First-principles data

When Ge3SeTe2 (space group I4/mmm, tetragonal) is calculated with r²SCAN, the ΔHf is -0.02 eV/atom.
When Pb3Ni2Se5 (space group Cmmm) is calculated with rev-vdW-DF2, the ΔHf is -0.22 eV/atom.
We ran RPA@r²SCAN on Ga2BPAs2 (space group Imm2, orthorhombic) and found that its ΔHf is -0.25 eV/atom.
We ran LDA on Mo2TiS4Te2 (space group P3m1, trigonal) (remark: doubtful: it includes the strain energy of another functional's geometry) and found that its ΔHf is -0.85 eV/atom.
When In4AlPBi4 (space group Imm2, orthorhombic) is calculated with r²SCAN, the ΔHf is -0.09 eV/atom.
We ran SevenNet-0 (machine-learned potential) on IrHgS4 (space group P2/m) and found that its ΔHf is -0.12 eV/atom.
We ran PBEsol on ordered Ba0.5Sr0.5HgSb (space group P-3m1, trigonal) and found that its ΔHf is -0.69 eV/atom.
When Al6Rh3Ni2Co (space group Pm, monoclinic) is calculated with HSE06, the ΔHf is -1.01 eV/atom.
We ran HSE06 on Ni5Nb (space group F-43m, cubic) (remark: doubtful: it includes the strain energy of another functional's geometry) and found that its ΔHf is -0.07 eV/atom.
We ran r²SCAN on L12 Ni3Ge and found that its ΔHf is -0.24 eV/atom. In experiments on it, the formation enthalpy is -117 kJ/mol, or -0.303 eV/atom.
When Bi4Au3AgO8 (space group Imm2, orthorhombic) is calculated with MACE-MPA-0 (machine-learned potential), the ΔHf is -0.87 eV/atom.
When Ir4Co4RhAl3 (space group P2/m, monoclinic) is calculated with HSE06 (remark: doubtful: it includes the strain energy of another functional's geometry), the ΔHf is -0.58 eV/atom.
When CrZr5N6 (space group C2/m, monoclinic) is calculated with SevenNet-0 (machine-learned potential) (remark: not the ground state), the ΔHf is -1.43 eV/atom.
We ran PBEsol on Ga2AgMg6 (space group P-62m, hexagonal) and found that its ΔHf is -0.16 eV/atom.
We ran r²SCAN on PbSnSe2 (space group P4/mmm, tetragonal) and found that its ΔHf is -0.54 eV/atom.
We ran r²SCAN on InPS3 (space group Immm, orthorhombic) and found that its ΔHf is -0.35 eV/atom.
We ran PBEsol on V2Ca2S3O3 (space group Fmm2, orthorhombic) (remark: not the ground state) and found that its ΔHf is -2.00 eV/atom.
When Cd4Mg3Se7 (space group R3m, rhombohedral) is calculated with HSE06, the ΔHf is -1.04 eV/atom.
When CaCu2GeTe4 (space group I-4, tetragonal) is calculated with PBEsol, the ΔHf is -0.30 eV/atom.
When NbTi2AlN4 (space group R3m, rhombohedral) is calculated with PBEsol, the ΔHf is -1.60 eV/atom.
When Al3AgAu2Ca3 (space group P-62m, hexagonal) is calculated with SG4, the ΔHf is -0.50 eV/atom.
When AgLa2LiO2S2 (space group P-4m2, tetragonal) is calculated with PBEsol, the ΔHf is -2.32 eV/atom.
We ran PBEsol on LaPtSbO6 (space group P312) and found that its ΔHf is -1.82 eV/atom.
When VCo5Al2 (space group R-3m) is calculated with r²SCAN+rVV10 (remark: doubtful: it includes the strain energy of another functional's geometry), the ΔHf is -0.32 eV/atom.
We ran BLYP on rock salt YSe and found that its ΔHf is -1.76 eV/atom.
When C4Cl4S3 (space group P-1, triclinic) is calculated with rVV10, the ΔHf is -0.06 eV/atom.
When Cu2SiSe4 (space group I-42m, tetragonal) is calculated with MACE-MPA-0 (machine-learned potential), the ΔHf is -0.24 eV/atom.
We ran LDA on La3Ru2Sn3 (space group C2/m) (remark: doubtful: it includes the strain energy of another functional's geometry) and found that its ΔHf is -0.60 eV/atom.
When NiPd2IrSi4 (space group Pm, monoclinic) is calculated with SevenNet-l3i5 (machine-learned potential), the ΔHf is -0.56 eV/atom.
We ran MACE-MPA-0 (machine-learned potential) on BaCaNi2Si2 (space group P4mm) (remark: doubtful: it relaxed to a cell whose proportions differ from the given one's by over 8%) and found that its ΔHf is -0.50 eV/atom.
When PtFeRuV (space group Pmmm, orthorhombic) is calculated with MACE-MPA-0 (machine-learned potential), the ΔHf is -0.29 eV/atom.
We ran AM05 on Sn3Ge3Se5Te (space group P4mm, tetragonal) and found that its ΔHf is -0.29 eV/atom.